{"formula": "Ta5W11", "sg": "Pm", "xc": "r2SCAN+rVV10", "elongation ratio of the Wulff shape": 1, "Wulff shape flatness": 1, "mean specific surface energy of the Wulff polyhedron [J m⁻²]": 3.785, "E_f of a 5 nm nanoparticle [eV per atom]": 0.394, "equilibrium crystal shape (ECS) sphericity Ψ": 0.96}